First-principles data

Task: estimate the DFT (PBE) result for ordered Sn0.25Ge0.75C (space group Pm, No. 6).
Answer: energy of mixing from GeC and SnC in the R-3m structure 51.28 meV/atom